Computed values

polar orthorhombic (Pca21) Hf0.75Zr0.25O2 with uncompensated vacancies on 6.25% of the O sites, stress-free, one quasi-random Hf24Zr8O60 cell, lowest unconstrained path found for polarization reversal in 32 formula units
functional: HSE06 on r2SCAN+rVV10 geometries
remark: not checked against measurements; the saddle is unconfirmed; a path that begins at a vacancy wasn't tried
ferroelectric switching barrier: 70.3 meV per formula unit

gallium zinc oxide (amorphous, 2 Ga per 1 Zn), O atom (bonded to 3 Ga; 3.83 Å from the defect) at interstitial H (charge -1; as H on metal; nearest metals Zn at 1.6 Å, Zn at 1.7 Å, Zn at 2.8 Å, Ga at 3.0 Å and Zn at 3.1 Å)
functional: HSE06 on r2SCAN geometries
remark: such values missed their lab check; a learned potential made the glass; usually not the lowest form at this charge
¹⁷O C_Q: 5.98 MHz

orthorhombic Hf0.5Zr0.5O2 capacitor with W(001) electrodes, O atom (bonded to 2 Hf at 2.11 to 2.26 Å and 2 Zr at 2.20 to 2.32 Å; 2.7 Å from the defect's centre; 3.8 Å into the orthorhombic Hf0.5Zr0.5O2 from the electrode's outer plane that the polarization points towards) at an O vacancy (4.1 Å into the orthorhombic Hf0.5Zr0.5O2 from the electrode's outer plane that the polarization points towards) in a stack
functional: r2SCAN
remark: one small model of the interface
Bader charge on O in the ground state: -1.43 e
number of electrons gained by the core-ionized atom in bands within ~1 eV of EF: 0.00

an O vacancy with added H near the interface of orthorhombic Hf0.5Zr0.5O2(100) on amorphous SiO2, 0.3 Å into the orthorhombic Hf0.5Zr0.5O2 from interface 2
functional: HISS
remark: one site in one model; the defect moves or rebonds away from this site; the passivant doesn't stay bonded at the defect; a nearby site is lower; a lower state of another sort isn't counted; includes a wider rearrangement of the stack; its depth differs with its charge; not checked against measurements
binding energy (positive if bound) relative to a free H atom (Fermi level at the VBM of orthorhombic Hf0.5Zr0.5O2): 5.40 eV
binding energy (positive if bound) relative to a free H atom (Fermi level at mid-gap of orthorhombic Hf0.5Zr0.5O2): 2.18 eV

indium zinc oxide (amorphous, 1 In per 2 Zn), O atom (of a hydroxyl; neighbours Zn at 2.00 Å (which has 5 O), In at 2.15 Å (5 O); H at 0.987 Å; 0.99 Å from the defect) at an O vacancy holding two H (charge +2; as one H on metal and a hydroxyl; the missing O was bonded to 2 In and 1 Zn; nearest metals Zn at 1.9 Å, In at 2.0 Å, In at 2.0 Å, In at 3.2 Å and Zn at 3.9 Å)
functional: HSE06 on r2SCAN geometries
remark: such values missed their lab check; a learned potential made the glass
¹⁷O C_Q: -4.86 MHz
asymmetry parameter of the nuclear quadrupole interaction: 0.72

gaseous CrOCl3, name: trichlorooxochromium
functional: binary-encounter-Bethe (BEB) theory on G0W0 levels//ωB97X-D3(BJ)
remark: not checked against measurements
total ionisation cross section σ_ion for 100 eV electrons: 14.1 Å²
total ionisation cross section σ_ion for 200 eV electrons: 11.4 Å²
total ionisation cross section σ_ion for 500 eV electrons: 6.86 Å²
total ionisation cross section σ_ion for 1000 eV electrons: 4.19 Å²

zinc-blende ZnS(110), with one H2S for each top Zn, a third of them split into SH and H, N atom (in C5H16NSi, which has no bond to the surface; bonded to H, 2 C and Si; donating an H bond to S) of reacted SiMe3(NMe2) (turned into C5H16NSi (with H from the slab, with no bond to the surface)), coverage 0.82 per nm²
functional: HSE06 ΔSCF on r2SCAN+rVV10 geometries
remark: its lab check passed, but had no case like this; the surface is metastable, as it has a lower form; other products may be lower
N 1s core ionization energy (relative to the vacuum level of the surface with no adsorbate, calibrated using one experimental peak): 406.45 eV

gallium zinc oxide (amorphous, 1 Ga per 2 Zn), Ga atom (bonded to 4 O at 1.81 to 1.90 Å), melt-quench model no. 7, without defects
functional: r2SCAN with semicore states
remark: such values missed their lab check; a learned potential made the glass
C_Q (e²qQ/h) of ⁷¹Ga: -18.4 MHz